Compound, Space group, Case, Method, ΔQ in the one-dimensional configuration coordinate diagram (+1/0) [amu^½ Å], "max. atomic displacement, +1/0 [Å]"
4H-carborundum, P63mc, "C–S complex (C(i)–S(C)), on the hexagonal site of C, net spin 1 μB at charge +1 and 0 μB at charge 0, in a metastable form at charge 0", HSE06, 1.81, 0.25